- ScAsTe (space group Pnma): DFT (r2SCAN) Sc 3d PDOS per atom integrated over occupied states 1.8, occupied Sc 3d band center relative to the valence band maximum -2.56 eV, As 4s PDOS per atom integrated over occupied states 1.7, occupied As 4s band center relative to the valence band maximum -11.00 eV, As 4p PDOS per atom integrated over occupied states 3.5, occupied As 4p band center relative to the valence band maximum -3.55 eV
- Tutton salt Rb2Ni(SeO4)2·6H2O: r²SCAN+U Se 4p PDOS per atom integrated over occupied states 1.4, occupied Se 4p band center relative to the valence band maximum -5.20 eV, O 2p PDOS per atom integrated over occupied states 5.0, occupied O 2p band center relative to the valence band maximum -2.94 eV
- Sc6Zn2Ga (space group Immm): DFT (r2SCAN) Ga 4p PDOS per atom integrated over occupied states 3.0, centroid of the occupied Ga 4p PDOS (EF = 0) -2.01 eV
- MgNbCo2 intermetallic (space group P4/mmm, No. 123): DFT (r2SCAN) Nb 4d PDOS per atom integrated over occupied states 4.5, centroid of the occupied Nb 4d PDOS (EF = 0) -2.90 eV, Co 3d PDOS per atom integrated over occupied states 7.9, centroid of the occupied Co 3d PDOS (EF = 0) -2.22 eV
- CePt3 intermetallic (space group Pm-3m, No. 221): DFT (r2SCAN) Ce 5d PDOS per atom integrated over occupied states 2.6, centroid of the occupied Ce 5d PDOS (EF = 0) -4.21 eV, Ce 4f PDOS per atom integrated over occupied states 1.0, centroid of the occupied Ce 4f PDOS (EF = 0) -2.13 eV, Pt 5d PDOS per atom integrated over occupied states 8.9, centroid of the occupied Pt 5d PDOS (EF = 0) -3.67 eV
- V6NiIr (space group Pm-3): DFT (r2SCAN) V 3d PDOS per atom integrated over occupied states 4.0, centroid of the occupied V 3d PDOS (EF = 0) -1.90 eV, Ni 3d PDOS per atom integrated over occupied states 8.7, centroid of the occupied Ni 3d PDOS (EF = 0) -2.68 eV, Ir 5d PDOS per atom integrated over occupied states 7.8, centroid of the occupied Ir 5d PDOS (EF = 0) -4.18 eV
- lithium lead plutonium chloride (Li2PbPuCl8) (space group P-1, No. 2): r²SCAN+U Pb 6s PDOS per atom integrated over occupied states 2.0, occupied Pb 6s band center relative to the valence band maximum -5.85 eV, Pb 6p PDOS per atom integrated over occupied states 1.2, Pu 6d PDOS per atom integrated over occupied states 2.2, Pu 5f PDOS per atom integrated over occupied states 4.8, occupied Pu 5f band center relative to the valence band maximum -2.07 eV
- calcium rhodium nitride (CaRhN) (space group P4/mmm, No. 123): DFT (r2SCAN) Rh 4d PDOS per atom integrated over occupied states 8.0, centroid of the occupied Rh 4d PDOS (EF = 0) -2.51 eV, N 2p PDOS per atom integrated over occupied states 4.3, centroid of the occupied N 2p PDOS (EF = 0) -4.36 eV